First-principles data

LDA run on Sb2Te3 [R-3m, No. 166], two-dimensional structure, N = 3 layers finished: computed VBM–CBM gap = 0.24 eV; vs measured: bulk Sb2Te3 (rhombohedral, R-3m): band gap = 0.3 eV